| Compound | Theory | Remark | ΔE_sub of Ga relative to the most stable Ga state there [eV] | E(Ga_Cu + V_Cu pair) − E(most stable Ga state there) [eV] | ΔE of the Ga interstitial or interstitialcy vs. the most stable Ga configuration there [eV] |
|---|---|---|---|---|---|
| diffusion of Ga along the fcc Cu Σ5 (210)[001] symmetric tilt GB | r²SCAN | this method missed its lab check | 0.00 | 0.33 | 0.28 |